Calculated properties

compound	symmetry	system	functional	mean density of states in a window of roughly ±0.2 eV centred on EF [states/eV per atom]
Hf2 Mo1 N3	P-3m1	+2.4% biaxial strain in (0001), no Poisson relaxation	LAK	0.473